DFT results

According to vdW-DF-cx, monoclinic HgIrCl6 in C2, No. 5 (remark: doubtful) has an enthalpy of formation of -0.78 eV atom⁻¹.
According to HSE06 hybrid DFT, Cu2ZnSnS4 in P-42m has a theoretical maximum gap around the Fermi energy of 1.025 eV and a theoretical highest occupied to lowest unoccupied eigenvalue gap of 1.025 eV.
At the r²SCAN+rVV10 level, Zn_Pt (site 3 of 4) in tetragonal Pt9Pd2Au in P4/mmm, No. 123 (1 out of 36) shows a DOS within ~0.4 eV of EF of 1.301 states/eV per atom.
At the CHGNet 0.3.0 (machine-learned potential) level, a (010) slab of triclinic LuMoO4Cl in P-1, No. 2 (film 11.9 angstroms in thickness) shows a specific surface energy of 0.24 J m⁻².
According to DFT (PBEsol), neutral Cu_i in trigonal CuPtF6 in P-31c, No. 163 (48-atom supercell) has a DOS within ~0.4 eV of EF of 0.394 states/eV per atom, a spin polarization near EF of -80.11 %, a net spin magnetic moment per cell of 5 μ_B and a largest local magnetic moment (spin contribution) of 0.657 μ_B.
At the r2SCAN meta-GGA level, rhombohedral barium hexafluororhodate(IV) in R-3m, No. 166 (remark: doubtful: the cells may differ in a second way, such as a distortion that only some of them made, so their differences needn't come from the stated change) shows a DOS within ~0.4 eV of EF of 0.476 states/eV per atom and a spin polarization near EF of -89.57 %.
At the HSE12 level, a (11-20) slab of hexagonal Sc2AsTe in P6_3/mmc, No. 194 (film 7.8 angstroms in thickness) (remark: doubtful: it includes the strain energy of another functional's geometry) shows a specific surface energy of 1.10 J m⁻².
At the DFT (PBEsol) level, trigonal NiCuAl4 in P-3m1, No. 164 shows a lowest zone-center optical phonon frequency (negative if imaginary) of 78.72 cm^-1.
According to HISS, a neutral N interstitial in AgSb3 in R-3m (52-atom cell) has a DOS within ~0.4 eV of EF of 0.394 states/eV per atom.
At the optB88-vdW level, tetragonal Ca5Ga in P4/mmm, No. 123 shows a DOS within ~0.2 eV of EF of 0.945 states/eV per atom.
According to DFT (PBEsol), a (001) slab of monoclinic germanium dioxide in C2/m, No. 12 (film 10.6 angstroms in thickness) has a conduction band minimum below the vacuum level of 5.79 eV.
According to DD-PBE0, Ge_Ta in rhombohedral NaBa3TaO6 in R-3c, No. 167 (1 out of 4) has a theoretical highest occupied to lowest unoccupied eigenvalue gap of 0.000 eV, a net spin magnetic moment per cell of 1 μ_B and a largest local magnetic moment (spin contribution) of 0.154 μ_B.
According to r2SCAN meta-GGA, hexagonal BaAg2Al in P6_3/mmc, No. 194 has a DOS within ~0.4 eV of EF of 0.517 states/eV per atom.
According to r²SCAN+D3(BJ), monoclinic ordered InGaTe1.5S1.5 in Cm, No. 8 has a directionally averaged hole effective mass (harmonic mean) of 0.449 m0, a median energy of optical transitions of 4.617 eV and an InGaS3–InGaTe3 mixing energy (Cmc21 endmembers as reference) of 65.30 meV atom⁻¹.
According to DFT-LDA, a neutral Cu-on-Pd antisite (next to 4 Cu and 8 Pd) in NbPd6Cu in P4/mmm (32-atom cell, from the pure elements) (remark: doubtful: it includes the strain energy of another functional's geometry) has a defect formation energy of 0.21 eV.
According to r2SCAN meta-GGA, a (11-20) slab of trigonal CdBiSb in P3m1, No. 156 (film 6.4 angstroms in thickness) has a theoretical electronic band gap of 0.00 eV.
At the DFT (PBEsol) level, a (100) slab of orthorhombic LaPtGa2Al in Imm2, No. 44 (film 8.5 angstroms in thickness) (remark: doubtful) shows a DOS within ~0.2 eV of EF of 0.614 states/eV per atom.
At the r2SCAN meta-GGA level, Sn_Ga in tetragonal Hf2Cu2Ga in P4/mbm, No. 127 (1 out of 6) shows an a of 6.558 Å, a c-axis lattice parameter of 3.857 Å, an average distance from the impurity site to the 4 nearest atoms of 2.634 Å and a ΔV/V (per-atom volumes) of 1.172 %.
At the r2SCAN meta-GGA level, a (110) slab of tetragonal AgCu2 in I4/mmm, No. 139 (film 5.7 angstroms in thickness) shows a DOS within ~0.2 eV of EF of 0.331 states/eV per atom.
At the r2SCAN meta-GGA level, the (10-11) surface of Co2Ag in P-3m1 (4.5 Å film) shows a net spin moment of 1.28 μ_B/atom.
According to BEEF-vdW, Pd_Ni in orthorhombic NiSnSb in Pmn2_1, No. 31 (1 out of 8) has a DOS within ~0.4 eV of EF of 0.415 states/eV per atom.
According to HSE06 hybrid DFT, O_N in trigonal HfZrN in P3m1, No. 156 (1 out of 9) (remark: doubtful: it includes the strain energy of another functional's geometry) has an energy of substitution of -1.52 eV.
According to r2SCAN meta-GGA, Cd_Cu in hexagonal copper(III) fluoride in P6_322, No. 182 (1 out of 6) (remark: doubtful) has a net spin magnetic moment per cell of 1 μ_B and a largest local magnetic moment (spin contribution) of 1.127 μ_B.
At the r2SCAN meta-GGA level, tetragonal Ni4Cu4Zn in I4/mmm, No. 139 shows a DOS within ~0.4 eV of EF of 0.933 states/eV per atom.
According to DFT-LDA, orthorhombic LaNiGe2 in Pnma, No. 62 (remark: doubtful: it includes the strain energy of another functional's geometry) has an enthalpy of formation of -0.70 eV atom⁻¹.
According to DFT (PBEsol), Ba2Ti2O5 in P4/mmm has a DOS within ~0.4 eV of EF of 0.381 states/eV per atom.
According to HSEsol, a (001) slab of orthorhombic SrCuSn2 in Cmcm, No. 63 (film 9.0 angstroms in thickness) has an electron work function of 4.08 eV.
According to r2SCAN meta-GGA, neutral Ge_Cu (4-fold site) in tetragonal La2Cu3Ga4Ge in P-4m2, No. 115 (40-atom supercell) has a DOS within ~0.4 eV of EF of 0.351 states/eV per atom.
At the r²SCAN+SOC level, cubic LaRhSi in P2_13, No. 198 shows a DOS within ~0.4 eV of EF of 0.414 states/eV per atom.
According to DFT (PBEsol), tetragonal Hf4Fe in I4/m, No. 87 has a DOS within ~0.2 eV of EF of 1.064 states/eV per atom, a spin polarization near EF of 4.08 % and a largest local magnetic moment (spin contribution) of 0.428 μ_B.
At the DFT (PBEsol) level, tetragonal Mg3Ru in I4/mmm, No. 139 shows an enthalpy of formation of 0.08 eV atom⁻¹.
At the rVV10 level, a (001) slab of monoclinic silicon in C2/m, No. 12 (12.5-Å-thick slab passivated with hydrogen) shows a theoretical minimum vertical band gap of 0.796 eV. In the lab, bulk Si (phase not stated) shows a smallest direct gap of 3.4 eV (4.2 K, at the Γ point).